1. gallium–palladium neutral-atom pair in isolation, lowest state found, impact parameter b = 0, vs. E_cm: scalar-relativistic LDA (remark: not checked against measurements) classical turning point at 1 eV 1.707 Å, classical turning point at 3 eV 1.646 Å, classical turning point at 10 eV 1.510 Å, classical turning point at 30 eV 1.327 Å, classical turning point at 100 eV 1.090 Å, classical turning point at 300 eV 0.854 Å